{"formula": "amorphous In-Ga-Zn oxide (In:Ga:Zn = 2:1:1)", "case": "In atom (bonded to 5 O and 1 H; to 6 O without the defect; 2.18 Å from the defect) at an O vacancy holding one H (charge +1; as H on metal; the missing O was bonded to 3 In and 1 Zn; nearest metals In at 1.9 Å, In at 2.2 Å, In at 2.3 Å, Ga at 3.5 Å and Zn at 3.5 Å)", "xc": "r2SCAN meta-GGA", "remark": "not checked against measurements; a learned potential made the glass; includes a lasting rearrangement of the glass; without the cell's charged background, about 0.2 eV higher per unit of positive charge; with the core hole its sign may differ", "initial-state In 1s core-level binding energy shift relative to the In average in the defect-free film [eV]": 0.00, "In 1s binding energy shift in the initial-state approximation, relative to the same atom without the defect [eV]": 0.29}